Computed values

Calculations on a (110) film of CV2 (about 7 Å thick, with Mo for the outermost V) with r²SCAN yield a calculated electronic band gap of 0.00 eV.
Calculations on Cu5Al2Si (space group I4/mmm) with GGA-PBEsol yield an enthalpy of formation of -0.11 eV atom⁻¹.